Calculated properties

| Crystal | Case | Method | Remark | Result |
|---|---|---|---|---|
| Ti substituting for Sc at the coincidence interface of Al3Sc(111) with two sheets of graphene | one solute atom per 0.87 nm², matched at 3:16 surface cells, rotated by 30°, graphene strained by 1.8% and 1.8% | r2SCAN+rVV10 | not checked against measurements; an idealized interface, with no sites tried inside the graphene | min E<sub>seg</sub> vs. substitutional solute in bulk Al<sub>3</sub>Sc (E<sub>seg</sub> < 0: segregation favored) -0.24 eV |
| Ti substituting for Sc at the coincidence interface of Al<sub>3</sub>Sc(111) with Si-terminated 3C-SiC(111) | one solute atom per 1.16 nm², matched at 4:13 surface cells, rotated by 13.9°, SiC strained by 4.1% and 4.1% | DFT (r2SCAN) | not checked against measurements; an idealized interface, with no sites tried inside the SiC | min E<sub>seg</sub> vs. substitutional solute in bulk Al<sub>3</sub>Sc (E<sub>seg</sub> < 0: segregation favored) -0.80 eV |
| substitutional Mo on the Al sublattice at the Σ3 (112)/[1-10] STGB in L1_2 Al<sub>3</sub>Sc | substituting on the most compressed Al site, one solute atom per 1.64 nm² | DFT (r2SCAN) | not checked against measurements | segregation energy relative to a substitutional site in bulk Al<sub>3</sub>Sc (negative = favorable segregation) -0.06 eV |
| Ti substituting for Sc at the coincidence interface of Al3Sc(111) with Ti(0001) | one solute atom per 0.87 nm², matched at 1:4 surface cells, rotated by 0°, Ti strained by -1.6% and -1.6% | RPBE | not checked against measurements; an idealized interface, with no sites tried inside the Ti | min E<sub>seg</sub> vs. substitutional solute in bulk Al<sub>3</sub>Sc (E<sub>seg</sub> < 0: segregation favored) -0.31 eV |
| Co substituting for Sc at the coincidence interface of Al<sub>3</sub>Sc(111) with N-terminated WC-type TaN(0001) | one solute atom per 0.87 nm², matched at 1:4 surface cells, rotated by 0°, TaN strained by -1.6% and -1.6% | RPBE | not checked against measurements; an idealized interface, with no sites tried inside the TaN; the solute relaxes over 1 Å off that site | min E<sub>seg</sub> vs. substitutional solute in bulk Al<sub>3</sub>Sc (E<sub>seg</sub> < 0: segregation favored) -0.90 eV |
| Ru substituting for Al at the coincidence interface of Al3Sc(111) with N-terminated TiN(111) | one solute atom per 0.87 nm², matched at 1:4 surface cells, rotated by 0°, TiN strained by -3.4% and -3.4% | DFT (PBEsol) | not checked against measurements; an idealized interface, with no sites tried inside the TiN | min E<sub>seg</sub> vs. substitutional solute in bulk Al<sub>3</sub>Sc (E<sub>seg</sub> < 0: segregation favored) -0.12 eV |